Calculated properties

When Zn<sub>2</sub>MgCl<sub>6</sub> [C2/m] is calculated with rVV10, the energy of formation is -1.55 eV per atom.

When PtRh<sub>2</sub>Ir [I-4m2] is calculated with GGA-PBEsol (remark: without LO-TO splitting), the top optical phonon is 225 cm⁻¹.

We ran rVV10 on TiZr2S2Se4 [C2/m] (+2.25% biaxial strain in the (010) plane, other dimensions held) (remark: without LO-TO splitting) and found that its top optical phonon is 293 cm⁻¹.

We ran HSE on ZrMoZn4 [F-43m] (-0.5% biaxial strain in the (111) plane) and found that its computed band gap is 0.00 eV.